Calculated properties

| crystal | space group | case | theory | surface energy [J/m2] |
|---|---|---|---|---|
| Ge2TeSe | R3m | (0001) slab | r2SCAN+rVV10 | 0.16 |
| TiVO5H | P21/c | (100) slab | r2SCAN+U+rVV10 | 0.57 |